HSE06@PBE run on ordered Na0.75Li0.25S in P-6m2, (11-20)-oriented surface, 6.5 Å film finished: calculated Eg = 2.30 eV
HSE06@PBE run on LiGaS2 in Pmn21, (100) surface, 9.5 Å film finished: ionisation energy = 6.85 eV
DFT (PBEsol) run on Al4MoTi in C2/m, (001)-oriented surface, 6.0 Å film finished: workfunction = 4.24 eV
DFT (PBE) run on CaH4CdO4, neutral H vacancy (site 2 of 2) in a sheet, 20-atom cell finished: distance between the outermost atomic planes = 4.173 Å, average outward relaxation of the first-neighbor shell around the defect = 0.107 Å, largest host-atom relaxation distance = 0.165 Å
PBE+D3(BJ) run on ordered Mg0.5Zn0.5Se in P63mc finished: calculated Eg (direct) = 1.744 eV
r2SCAN meta-GGA run on AgTh2 in I4/mcm, (101)-oriented surface, 4.5 Å film finished: surface energy per unit area = 1.23 J/m²
DFT (PBE) run on ordered AlP0.5Sb0.5 in P-4m2, neutral Al on the P site (Al_P), 32-atom cell finished: calculated ε(lowest unoccupied) − ε(highest occupied) = 0.000 eV
DFT (PBEsol) run on Pt3PdSi4 in Pmc21 finished: formation energy = -0.67 eV atom⁻¹